SiO2(101) (α-cristobalite, single SiOH: 4.9 nm⁻²), surface O atom (bonded to Si, and to Hf of the adsorbate; 0.3 Å below the adsorbate-free surface's top heavy atom) beside the adsorbed product of the step O-HfCl3* + H2O2 → O-HfCl2(OOH)* + HCl (earlier: HfCl4 binds at O-H and loses Cl as HCl), adsorbed at an areal density of 0.61/nm² by r²SCAN+rVV10 (remark: the product may have lower forms) → O–Si bond length 1.62 angstrom, O–Hf bond length to the adsorbate 1.93 angstrom